Calculated properties

DFT-PBE run on full-Heusler Co2MnSi finished: average DOS within approximately ±0.2 eV of the Fermi level = 0.295 states/eV per atom, mean carrier speed at the Fermi energy = 5.268 10⁵ m/s, spin polarization around the Fermi energy = 99.49 %, max. atomic spin moment m_s = 2.936 μB; vs observed: ordered moment = 3.6 μB (L21, for Mn)
RPBE run on CrFeTe2(11-20) [P-3m1, #164], 6.0 Å slab finished: average DOS within approximately ±0.2 eV of the Fermi level = 0.881 states/eV per atom, spin polarization around the Fermi energy = -38.53 %, max. atomic spin moment m_s = 2.983 μB
DFT-PBEsol run on CdO(001) [Fm-3m, #225], 12.0 Å slab finished: average DOS within approximately ±0.2 eV of the Fermi level = 0.065 states/eV per atom
optB88-vdW run on AuTl2(101) [I4/mcm, #140], 4.5 Å slab (remark: doubtful) finished: average DOS within approximately ±0.2 eV of the Fermi level = 0.505 states/eV per atom